First-principles data

We ran RPBE//rev-vdW-DF2 on AlCpI2 adsorbed on Al/Cu-terminated η2-CuAl(001) (axes b < c < a) (remark: the same calculation in rev-vdW-DF2 missed its lab check on binding energies; an adsorbate's ring lies on the surface, and has nearly left its metal) and found that its harmonic free energy of adsorption at 10 Pa (200 °C) is 0.45 eV, its harmonic free energy of adsorption at 10 Pa (300 °C) is 0.76 eV and its harmonic free energy of adsorption at 10 Pa (400 °C) is 1.07 eV.